Computed values

CoAuGeSi (Pmn2_1) was studied in rev-vdW-DF2, where its electronic density of states near the Fermi level (within about 0.2 eV) equals 0.379 states/eV per atom.
Within revPBE, silicon diphosphate (P2_1/c) is found to have a calculated direct gap E_g,dir of 5.376 eV.
A 2D form of Sb4Se3Te3 (uniaxial strain of +0.75% parallel to the shortest primitive vector) was studied in DFT-PBEsol, where its electron affinity (EA) equals 4.80 eV.
Within DFT-PBEsol, Ru2Rh (Cmcm) ((100) biaxial strain, ε_∥ = -3%, ε_⊥ = 0) is found to have an electronic density of states near the Fermi level (within about 0.2 eV) of 0.743 states/eV per atom, a strain energy of 68.53 meV per atom and a mean in-plane stress σ_∥ (positive = tensile) of -29.20 GPa.